Computed values

| Compound | System | Functional | Remark | Result |
|---|---|---|---|---|
| aluminum nitride | substitutional Zr impurity at the Al site, charge 0, spin 1/2, about Cs symmetry, nucleus: Al with 4 N at 1.85 to 1.90 Å, 3.25 Å from the atom with the most spin, mean of 2 alike | DFT-HSE06 | - | e²qQ/h of ²⁷Al 2.42 MHz; asymmetry parameter of the electric-field-gradient (EFG) tensor 0.69; net spin within the atom's Voronoi cell 0.009 electrons; p-projected spin magnetization within the atom's PAW sphere 0.002 electrons; d-orbital spin population in the atom's PAW sphere 0.001 electrons |
| gaseous TaMe5 | name: pentamethyltantalum | binary-encounter-Bethe (BEB) theory on G0W0 levels//ωB97X-D3(BJ) | not checked against measurements | total cross section for ionization by electron impact at 70 eV 23.0 Å²; total cross section for ionization by electron impact at 100 eV 22.0 Å²; total cross section for ionization by electron impact at 200 eV 17.0 Å²; total cross section for ionization by electron impact at 500 eV 9.79 Å²; total cross section for ionization by electron impact at 1000 eV 5.89 Å² |